r2SCAN meta-GGA gives PdGd2Si3 (P6/mmm, No. 191) a mean atomic volume of 19.8 A^3/atom.

r2SCAN+U predicts that Mn2PO4Cl (Pna21, No. 33) has a 11 component of the elastic stiffness tensor in Voigt notation of 134 GPa, a 12 component of the elastic stiffness tensor in Voigt notation of 62.6 GPa, a 13 component of the elastic stiffness tensor in Voigt notation of 52.6 GPa, a 22 component of the elastic stiffness tensor in Voigt notation of 108 GPa, a 23 component of the elastic stiffness tensor in Voigt notation of 55.4 GPa and a 33 component of the elastic stiffness tensor in Voigt notation of 119 GPa.

r2SCAN meta-GGA predicts that In2Zn2Mg2Sr (R-3m, No. 166) has a volume-specific absorption cross-section σ_abs/V of a small sphere in H₂O (400–700 nm) of 11 μm²/μm³ and a volume-specific absorption cross-section σ_abs/V of a small sphere in H₂O (700–1350 nm) of 4.0 μm²/μm³.

r2SCAN meta-GGA predicts that RuMg2H6 (Fm-3m, No. 225) has a per-atom electron population of the occupied Ru(4d) states of 7.9, a centre of gravity of the occupied Ru 4d states with respect to the top of the valence band of -1.28 eV, a per-atom electron population of the occupied H(1s) states of 1.3 and a centre of gravity of the occupied H 1s states with respect to the top of the valence band of -3.17 eV.

r2SCAN+U+rVV10 shifted to the HSE06 gap gives CrPb2NaCl8 (P2/m, No. 10) a photon energy at which the direct absorption coefficient reaches 1 μm⁻¹ of 3.21 eV, a calculated absorption onset energy minus bandgap of 0.23 eV, a photon energy at which the direct absorption coefficient reaches 10 μm⁻¹ of 3.39 eV, a direct optical absorption coefficient α at λ = 589 nm of 0.00 per μm and an ideal solar cell efficiency for a 0.5 μm thick absorber with direct absorption only of 2.9 %.

r2SCAN+rVV10 predicts that TaCs2Cl6 (Fm-3m, No. 225) has an electron DOS effective mass of 3.8 m_e, an effective density of states in the conduction band at 300 K of 1.8e+20 per cm³, a separation between the lowest conduction band and the next one of the same spin of 0.00 eV, a separation between Ec↑ and Ec↓ of 0.39 eV, a hole effective mass of 8.3 m_e and an effective hole mass for density of states calculations of 10 m_e.

r2SCAN+rVV10 predicts that ordered Mg0.5Hg0.5I (R-3m, No. 166) has a per-atom electron population of the occupied Hg(5d) states of 10, a centre of gravity of the occupied Hg 5d states with respect to the top of the valence band of -4.34 eV, a per-atom electron population of the occupied I(5p) states of 5.6 and a centre of gravity of the occupied I 5p states with respect to the top of the valence band of -2.31 eV.

r2SCAN meta-GGA predicts that Pt2PdCaSi2 (P-3m1, No. 164) has a spectral width of the hyperbolic regime of 1.09 eV and a mean interband ε″ (800–2500 nm) of 23.

r2SCAN+rVV10 predicts that Sc3Te4 (C2/m, No. 12) has a 11 component of the elastic stiffness tensor in Voigt notation of 89.8 GPa, a 12 component of the elastic stiffness tensor in Voigt notation of 29.3 GPa, a 13 component of the elastic stiffness tensor in Voigt notation of 33.0 GPa, a 22 component of the elastic stiffness tensor in Voigt notation of 87.3 GPa, a 23 component of the elastic stiffness tensor in Voigt notation of 30.6 GPa and a 33 component of the elastic stiffness tensor in Voigt notation of 87.5 GPa.

r2SCAN+U+rVV10 gives ordered TiI0.5Br1.5 (Pmn21, No. 31) an effective hole mass for density of states calculations of 16 m_e, an effective density of states in the valence band at 300 K of 1.5e+21 per cm³ and an energy separation to the next valence band of the same spin of 0.00 eV.

r2SCAN meta-GGA predicts that ordered Sr0.5Ca0.5ZnGe (P-3m1, No. 164) has a per-atom electron population of the occupied Zn(3d) states of 10, a normalized first moment of the occupied Zn 3d projected density of states about EF of -7.89 eV, a per-atom electron population of the occupied Ge(4s) states of 1.7, a normalized first moment of the occupied Ge 4s projected density of states about EF of -8.77 eV, a per-atom electron population of the occupied Ge(4p) states of 4.3 and a normalized first moment of the occupied Ge 4p projected density of states about EF of -2.41 eV.

r2SCAN meta-GGA gives Pb4ZrSb3O13 (R3m) a formation energy from the elements of -1.79 eV atom⁻¹.

r2SCAN+SOC predicts that hexagonal La(OH)3 (P63/m) has a valence-band spin splitting of 0.00 meV, a VB spin-splitting coefficient α of 0.00 eV Å, a conduction band spin-splitting energy of 0.00 meV and a spin-splitting strength α in the conduction band of 0.00 eV Å.

r2SCAN meta-GGA gives Ga4Au5Ca2 (Fmmm, No. 69) a formation energy from the elements of -0.47 eV atom⁻¹.

r2SCAN meta-GGA gives In6YSr (P4/mmm, No. 123) a 11 component of the elastic stiffness tensor in Voigt notation of 75.8 GPa, a 12 component of the elastic stiffness tensor in Voigt notation of 33.2 GPa, a 13 component of the elastic stiffness tensor in Voigt notation of 32.3 GPa, a 33 component of the elastic stiffness tensor in Voigt notation of 77.7 GPa, a 44 component of the elastic stiffness tensor in Voigt notation of 30.3 GPa and a 66 component of the elastic stiffness tensor in Voigt notation of 29.8 GPa.

r2SCAN meta-GGA gives BiIr2Ti2Sb (Pm, No. 6) a nearest-neighbour bond length d(Ti–Ir) of 2.60 Å, a nearest-neighbour bond length d(Ir–Sb) of 2.64 Å and a nearest-neighbour bond length d(Ir–Bi) of 2.70 Å.

r2SCAN meta-GGA gives SrO2 (C2/c, No. 15) a pressure derivative of the band gap of 43.8 meV/GPa, a calculated change in band gap per unit volumetric strain of -2.67 eV and a B of 61.0 GPa.

r2SCAN meta-GGA predicts that Hg3PdCs (Pm-3m, No. 221) has a lightness (L*) of 67, a CIELAB a* (+ red, − green) of 9, a b* of -10 and a C* value in CIELAB color space of 13.

r2SCAN meta-GGA predicts that PbZr(BO3)2 (R-3c) has an electron effective mass m* of 2.00 m_e.

r2SCAN+U predicts that PdF2-type NiF2 (Pa-3) has a net magnetization of 0.00 μ_B/atom.

r2SCAN meta-GGA predicts that Zn2AsO5H (P-1, No. 2) has an average Bader volume per Zn atom of 10.1 Å3, an average Bader volume per H atom of 2.1 Å3, an average Bader volume per As atom of 7.5 Å3 and an average Bader volume per O atom of 14.6 Å3.

r2SCAN meta-GGA gives CuPdSr2As2 (P-6m2, No. 187) a 11 component of the elastic stiffness tensor in Voigt notation of 144 GPa, a 12 component of the elastic stiffness tensor in Voigt notation of 65.2 GPa, a 13 component of the elastic stiffness tensor in Voigt notation of 29.5 GPa, a 33 component of the elastic stiffness tensor in Voigt notation of 95.9 GPa and a 44 component of the elastic stiffness tensor in Voigt notation of 32.8 GPa.

r2SCAN meta-GGA gives LaIr2GaGe (P4/nmm) a mean atomic volume of 18.7 A^3/atom.

r2SCAN meta-GGA predicts that YRh3P (I4mm) has an imaginary part of the interband dielectric function at 3 eV of 14 and an imaginary part of the interband dielectric function at 5 eV of 5.9.